Computed values

As measured, MgGa2O4 (Fd-3m) has a thermal conductivity of 16.26 W/(m K) (spinel, single crystal, 298 K). With r²SCAN, we obtain for spinel MgGa2O4 in Fd-3m (temperature: 300) a lattice thermal conductivity along the c axis at 300 K (BTE, r2SCAN) of 22.45 W m-1 K-1.
Calculations on the (11-20) surface of AgNO3 in R3c with r2SCAN+rVV10 yield a γ_surf of 0.5 J/m2.
With r2SCAN+rVV10, we obtain for orthorhombic ReAsSe in No. 31 a net magnetic moment μ of 0.0 μB/atom.
With r2SCAN, with independent particles, we obtain for monoclinic LiZr₃TaN₆ in No. 5 (gap: own, wavelength: 248, period: 100, width: 30, height: 150) a n (film, λ = 248 nm) of 2.47 and a k_film(248 nm) of 1.61.
Calculations on monoclinic Au₂SbAsTe₂ in No. 9 with HSE yield a computed smallest valence-to-conduction band separation at the same k-point of 0.79 eV.
When In0.5Ga0.5As (alloy, F-43m) is measured, the thermal conductivity is 0.05 W/(cm K) (polycrystal, lattice part, minimum of the alloy series). With Boltzmann equation in r2SCAN+rVV10, we obtain for chalcopyrite In₀.₅Ga₀.₅As a fraction of the phonon thermal conductivity carried by interband tunneling at 300 K (r2SCAN BTE) of 1.02 %, a highest-to-lowest directional ratio of lattice thermal conductivity κ_l at 300 K obtained by solving the BTE with r2SCAN force constants of 1.13, a minimum over directions of the lattice thermal conductivity κ_l at 300 K from r2SCAN Boltzmann transport of 15.34 W m-1 K-1, a mean ratio of phonon line width to phonon frequency at 300 K (DFT-BTE, r2SCAN) of 0.79 % and a direction-averaged lattice thermal conductivity κ_L at 300 K from dispersion-corrected r2SCAN of 16.6 W m-1 K-1.
Calculations on triclinic Cu₃AlGeS₅ in No. 1 with r²SCAN yield a computed band gap of 0.7 eV.
Calculations on tetragonal CuHgZnAlSe₄ in No. 82 with HSE yield a net magnetic moment μ of 0.0 μB/atom.
With strained cells' stresses (r2SCAN), we obtain for tetragonal BaCu₂O₄ in No. 88 (temperature: 900, bands: hse06, carriers: electrons, doping: 19) an input longitudinal modulus for the AMSET calculation of 157 GPa.
With r²SCAN, we obtain for tetragonal Ta₂ReB₂ in No. 127 a ΔE_f of -0.8 eV/atom.
With r²SCAN, we obtain for the (1 3 1) surface plane of orthorhombic ScRh₃Ga₂ in No. 65 a work function Φ of 4.5 eV.
With r²SCAN, we obtain for tetragonal CoRhSi₄ in No. 141 a line resistivity at 8 nm linewidth and 300 K (square cross-section, r2SCAN) of 33.2 μΩ·cm.